Calculated properties

With transition-state theory on r²SCAN+rVV10 (no better than guessing on published processes), we obtain for the initial uptake of HfCl4 after the inhibitor pyrrole (100 Pa; a full layer wherever it stays) on bare W(110) versus amorphous Si3N4 with 4.3 NH2 and 4.3 NH per nm² (precursor at 10 Pa) (remark: this method missed its lab check on sticking probabilities; first steps on ideal surfaces, not a film's selectivity; one patch of a glass that a learned potential made; the slab has a lower form; this approach missed its lab check on selectivity; uptake on Si3N4 is rough; uptake on W(110) may be too low) a log10 of the uptake rate on W(110) over that on Si3N4 (150 °C) of -10.0, a log10 of the uptake rate on W(110) over that on Si3N4 (250 °C) of -9.1 and a log10 of the uptake rate on W(110) over that on Si3N4 (350 °C) of -8.5.